First-principles data

Formula, System, Functional, Remark, Stable charge across the gap of Si [e]
a Si dangling bond (backed by two O and one Si) with added H near the interface of SiO2 on Si(111), 1.4 Å into the amorphous SiO2 from interface 1, HSE06, one site in one model; shallow levels aren't counted; a lower structure may be missing, 0.00